DFT results

## clean (0001) facet of Ru, reaction [C6H17N2Si]* + Hf(MeCp)2Me(OMe) → Me* + [C6H17N2Si]Hf(MeCp)2(OMe)* (Hf(MeCp)2Me(OMe) = methoxo(methyl)bis(methylcyclopentadienyl)hafnium) at a full inhibitor layer of bis(dimethylamino)dimethylsilane (bound by SiMe2(NMe2)2 → SiC6H17N2* + ½ H2; 1.9 per nm²), in-plane cell area 1.57 nm², pressure of the gas 10 Pa
transition-state theory on r2SCAN+rVV10 results
remark: not checked against measurements; an unconfirmed saddle; with estimated vibrations
log10 of the prefactor of the reaction from the adsorbed state in s⁻¹ (250 °C): 10.5
log10 of the rate constant of the reaction from the adsorbed state in s⁻¹ (250 °C): -6.6

## amorphous HfO₂ surface with an OH density of 6.7 nm⁻², reaction Hf(NEtMe)4 → HfC12H32N4(H)* (in which the surface's O-H bond parts, with what it took from the surface in brackets; Hf(NEtMe)4 = tetrakis(ethylmethylamido)hafnium) at a full inhibitor layer of trimethoxy(propyl)silane (bound by Si(nPr)(OMe)3 + H* → SiC5H13O2* + CH4O; 2.5 per nm²), less one molecule per cell,, in-plane cell area 1.19 nm², pressure of the gas 10 Pa
transition-state theory on r2SCAN+rVV10 results
remark: not checked against measurements; crowded by its periodic images; one patch of a glass that a learned potential made; with estimated vibrations
log10 of the prefactor of the reaction from the adsorbed state in s⁻¹ (250 °C): 11.1
log10 of the rate constant of the reaction from the adsorbed state in s⁻¹ (250 °C): 8.4

## amorphous SiO₂ surface with an OH density of 4.1 nm⁻², reaction O-[C5H13O2Si]* + MoO2Cl2 → O-MoOCl2(O[C5H13O2Si])* at a full inhibitor layer of trimethoxy(propyl)silane (bound by Si(nPr)(OMe)3 + H* → SiC5H13O2* + CH4O; 2.8 per nm²), less one molecule per cell,, in-plane cell area 1.45 nm², pressure of the gas 10 Pa
transition-state theory on r2SCAN+rVV10 results
remark: not checked against measurements; from a constrained structure, not a true saddle; one patch of a glass that a learned potential made; the slab has a lower form; the true top may be higher; with estimated vibrations
log10 of the prefactor of the reaction from the adsorbed state in s⁻¹ (400 °C): 13.2
log10 of the rate constant of the reaction from the adsorbed state in s⁻¹ (400 °C): 3.2

## bare W(110), reaction [S]* + Mo(NMe2)4 → NMe2* + [S]Mo(NMe2)3* (Mo(NMe2)4 = tetrakis(dimethylamido)molybdenum) at a full inhibitor layer of butanethiol (bound by BuSH → C4H9* + S* + ½ H2; 2.7 per nm²), less one molecule per cell,, 1.48 nm² cell, gas at 10 Pa
transition-state theory on r2SCAN+rVV10 results
remark: not checked against measurements; from a constrained structure, not a true saddle; the top may be a constrained point on the way into the layer; with estimated vibrations
log10 of the prefactor of the reaction from the adsorbed state in s⁻¹ (250 °C): 9.0
log10 of the rate constant of the reaction from the adsorbed state in s⁻¹ (250 °C): 0.8

## amorphous Si₃N₄ film surface with NH₂ and NH site densities of 4.3 and 4.3 nm⁻², respectively, reaction N-H* + Ru(cymene)(chd) → N-Ru(cymene)(chd·H)* (Ru(cymene)(chd) = (1,3-cyclohexadiene)(p-cymene)ruthenium) at a full inhibitor layer of acetylacetone (enol) (bound by Hacac + NH2* → C5H7O2* + NH3; 3.4 per nm²), less one molecule per cell,, in-plane cell area 1.16 nm², pressure of the gas 10 Pa
transition-state theory on r2SCAN+rVV10 results
remark: not checked against measurements; a higher saddle may lie on the way; a spectator ligand has slipped on or left its metal; crowded by its periodic images; from a constrained structure, not a true saddle; its edge-sharing tetrahedra may be unusually reactive; one patch of a glass that a learned potential made; the slab has a lower form; with estimated vibrations
log10 of the prefactor of the reaction from the adsorbed state in s⁻¹ (250 °C): 14.2
log10 of the rate constant of the reaction from the adsorbed state in s⁻¹ (250 °C): -31.3

## amorphous Al₂O₃ surface with an OH density of 7.2 nm⁻², reaction O-H* + MoOCl4 → O-MoOCl3* + HCl at a full inhibitor layer of aniline (bound by aniline + OH* → C6H6N* + H2O; 4.5 per nm²), less one molecule per cell,, in-plane cell area 1.11 nm², pressure of the gas 10 Pa
transition-state theory on r2SCAN+rVV10 results
remark: not checked against measurements; from a constrained structure, not a true saddle; one patch of a glass that a learned potential made; the slab has a lower form; the true top may be higher; with estimated vibrations
log10 of the prefactor of the reaction from the adsorbed state in s⁻¹ (400 °C): 13.2
log10 of the rate constant of the reaction from the adsorbed state in s⁻¹ (400 °C): -1.0

## O-terminated TiN(111) with 1 ML O on the sites of the next N layer and H on 1/3 of the O atoms, reaction [C5H13O2Si]* + Ru(tmm)(CO)3 → [C5H13O2Si]Ru(tmm)(CO)2* + CO (Ru(tmm)(CO)3 = tricarbonyl(trimethylenemethane)ruthenium) at a full inhibitor layer of trimethoxy(propyl)silane (bound by Si(nPr)(OMe)3 + H* → SiC5H13O2* + CH4O; 1.8 per nm²), less one molecule per cell,, in-plane cell area 1.62 nm², pressure of the gas 10 Pa
transition-state theory on r2SCAN+rVV10 results
remark: not checked against measurements; with estimated vibrations
log10 of the prefactor of the reaction from the adsorbed state in s⁻¹ (250 °C): 13.3
log10 of the rate constant of the reaction from the adsorbed state in s⁻¹ (250 °C): -4.6

## clean (111) facet of Cu, reaction [C11H19O2]* + HfCp(NMe2)3 → NMe2* + [C11H19O2]Hf(C5H5)(NMe2)2* (HfCp(NMe2)3 = (cyclopentadienyl)tris(dimethylamido)hafnium) at a full inhibitor layer of 2,2,6,6-tetramethyl-3,5-heptanedione (enol) (bound by Hthd → C11H19O2* + ½ H2; 1.3 per nm²), in-plane cell area 1.48 nm², pressure of the gas 10 Pa
transition-state theory on r2SCAN+rVV10 results
remark: not checked against measurements; from a constrained structure, not a true saddle; the top may be a constrained point on the way into the layer; with estimated vibrations
log10 of the prefactor of the reaction from the adsorbed state in s⁻¹ (250 °C): 12.7
log10 of the rate constant of the reaction from the adsorbed state in s⁻¹ (250 °C): -2.4